compound	symmetry	method	remark	result
SrCaLa2Co	P4/mmm	r2SCAN	-	second-order elastic constant C11 55.1 GPa; second-order elastic constant C12 24.0 GPa; second-order elastic constant C13 16.6 GPa; second-order elastic constant C33 49.9 GPa; second-order elastic constant C44 14.6 GPa; second-order elastic constant C66 21.8 GPa
La3RuC4	C2/m	r2SCAN	-	DOS at the Fermi level 0.43 per eV per atom
CuHgSeBr	Pmma	r2SCAN+rVV10	-	second-order elastic constant C11 47.1 GPa; second-order elastic constant C12 35.9 GPa; second-order elastic constant C13 29.6 GPa; second-order elastic constant C22 63.9 GPa; second-order elastic constant C23 29.3 GPa; second-order elastic constant C33 43.3 GPa
ordered SrMg2.5Zn2.5	Pmmm	r2SCAN	metallic, and in good metals electrons carry most of the heat	B/G 1.35; longitudinal sound velocity 4.63 km/s; transverse wave speed cT 2.83 km/s; vm 3.13 km/s; Debye temperature θD 331 K; theoretical minimum κL 0.73 W/m·K
Ca2LuRuO6	C2/m	r2SCAN	-	ΔHf -2.7 eV atom⁻¹
Sr5Mn4O10(CO3)	Pm	r2SCAN+U	-	ΔHf -2.6 eV atom⁻¹
Fe3Ta2S8	Pbam	r2SCAN	-	occupation n_3d per Fe atom 6.5; centre of gravity of the occupied Fe 3d states with respect to the Fermi energy -3.11 eV; occupation n_5d per Ta atom 3.8; occupation n_3p per S atom 4.5; centre of gravity of the occupied S 3p states with respect to the Fermi energy -3.94 eV
La2ZrN2S2	I4/mmm	r2SCAN shifted to the HSE06 gap	-	calculated onset–gap separation (E_onset − E_gap) 0.02 eV; photon energy at which the direct absorption coefficient reaches 10 μm⁻¹ 3.16 eV; absorption coefficient at 589 nm from direct transitions 4.2 per μm; ideal solar cell efficiency for a 0.5 μm thick absorber with direct absorption only 28.8 %
Ga3HfBr7	Cm	r2SCAN+rVV10	-	atomic volume 31 Å³ per atom
C10H18N2O7Zn	P-1	r2SCAN+rVV10	-	second-order elastic constant C24 2.7 GPa; second-order elastic constant C25 7.9 GPa; second-order elastic constant C26 0.2 GPa; second-order elastic constant C34 3.6 GPa; second-order elastic constant C35 0.8 GPa; second-order elastic constant C36 1.7 GPa
La3Fe7Al2	R-3m	r2SCAN	-	ΔHf 0.0 eV atom⁻¹
Ca2La2RhPt2	C2/m	r2SCAN	-	mean imaginary part of the interband dielectric function from 800 to 2500 nm 27
Na4Np3TcN8	R-3m	r2SCAN	-	closest Tc–N contact distance 2.18 Å; closest Np–N contact distance 2.21 Å; closest Na–N contact distance 2.60 Å
CaIr2SiAs	P4/nmm	r2SCAN	-	interband contribution to ε2 at 0.5 eV 30; interband contribution to ε2 at 0.75 eV 29; interband contribution to ε2 at 1 eV 28; interband contribution to ε2 at 1.25 eV 22; interband contribution to ε2 at 1.5 eV 19; interband contribution to ε2 at 2 eV 20
Ti4PdN2	Cmcm	r2SCAN	-	Ti 3d partial density of states at the Fermi level per eV per Ti atom 0.80; Pd 4d partial density of states at the Fermi level per eV per Pd atom 0.37; N 2p partial density of states at the Fermi level per eV per N atom 0.066
La3AlVS7	P63	r2SCAN	-	occupation n_3p per S atom 4.7; VBM-referenced center of mass of the occupied S 3p partial DOS -3.15 eV
CeBr4	P2/c	r2SCAN+rVV10	-	occupation n_5d per Ce atom 2.0; occupation n_4f per Ce atom 1.0; VBM-referenced center of mass of the occupied Ce 4f partial DOS -0.77 eV; occupation n_4p per Br atom 5.2; VBM-referenced center of mass of the occupied Br 4p partial DOS -1.27 eV
Cs2AuF4	P4/mmm	r2SCAN	-	magnetic moment per atom 0.0 μB per atom
Zn(BF4)2	C2/m	r2SCAN+rVV10 shifted to the HSE06 gap	-	photon energy at which the direct absorption coefficient reaches 1 μm⁻¹ 9.57 eV; calculated onset–gap separation (E_onset − E_gap) 0.55 eV; photon energy at which the direct absorption coefficient reaches 10 μm⁻¹ 10.21 eV; absorption coefficient at 589 nm from direct transitions 0.00 per μm; ideal solar cell efficiency for a 0.5 μm thick absorber with direct absorption only 0.0 %
NiCu	P4/nmm	r2SCAN+SOC	-	Ni orbital moment for magnetization along the c axis 0.047 μB; Ni orbital moment for magnetization along the a axis 0.050 μB
BaMgMnTe3	Cmcm	r2SCAN+rVV10	-	mean Bader charge on barium atoms 1.41 e; mean Bader charge on magnesium atoms 1.65 e; mean Bader charge on manganese atoms 0.89 e; mean Bader charge on tellurium atoms -1.32 e
LaTiTaO6	Pna21	r2SCAN	-	atomization energy per atom with SOC 7.15 eV atom⁻¹
Gd(OH)2Cl	P21/m	r2SCAN	-	shear elastic modulus 26.6 GPa; Young's modulus of elasticity 68.7 GPa; Poisson's ratio σ 0.29; ρ 5.19 g/cm^3; modulus of hydrostatic compression 46.2 GPa; universal anisotropy index A^U 5.0
Y2Ni16Ga	R3m	r2SCAN+SOC	-	MAE/V 0.52 MJ/m³; E_MCA 0.048 meV per magnetic atom; anisotropy field 4.0 T; dimensionless magnetic hardness (κ) 2.46; theoretical maximum energy product 21 kJ/m³; total spin magnetisation (μ₀M_spin) 0.33 T
SrHf2N3	Immm	r2SCAN	-	atomic volume 15 Å³ per atom
Y4Ir4Ga	C2/m	r2SCAN	-	occupation n_4d per Y atom 2.0; centre of gravity of the occupied Y 4d states with respect to the Fermi energy -2.58 eV; occupation n_5d per Ir atom 8.1; centre of gravity of the occupied Ir 5d states with respect to the Fermi energy -2.74 eV; occupation n_4s per Ga atom 1.2; centre of gravity of the occupied Ga 4s states with respect to the Fermi energy -7.28 eV
Tutton salt Rb2Co(SeO4)2·6H2O	-	r2SCAN+U shifted to the HSE06 gap	-	n(589 nm) nearly ⊥ bc 1.57; refractive index for 589 nm light polarised parallel to the b-axis 1.58; principal index of refraction at λ = 589 nm with vibration direction 4° from c 1.58
Ti2RuGa3	P63/mmc	r2SCAN	-	atomic volume 15 Å³ per atom
Ba2Ni4Ga3Ge	P-4m2	r2SCAN	-	mean Bader basin volume V_Bader of Ba 26.0 Å³; mean Bader basin volume V_Bader of Ni 17.7 Å³; mean Bader basin volume V_Bader of Ga 19.2 Å³; mean Bader basin volume V_Bader of Ge 19.4 Å³
C12H11N3OS	P-1	r2SCAN+rVV10	-	ΔHf 0.0 eV atom⁻¹
K2AcIO6	Fm-3m	r2SCAN	-	atomic volume 16 Å³ per atom
CuMnSnTe3	P21/m	r2SCAN+rVV10	-	site-projected magnetic moment of Mn 4.22 μB; site-projected magnetic moment of Sn 0.05 μB